First-principles data

Within crystal optics for second-harmonic generation (r2SCAN's bands, shifted to HSE06's gap), PON (Cc) (wavelength: 532) is found to have a walk-off angle ρ for the best phase-matched direction at 532 nm of 2.9 °, an optical anisotropy Δn (532 nm) of 0.169 and a shortest phase-matched second-harmonic wavelength of 188 nm.